First-principles data

With r2SCAN+rVV10, we obtain for Tl<sub>2</sub>PdSe<sub>2</sub>(110) (Cmmm) a γ<sub>surf</sub> of 0.35 J/m².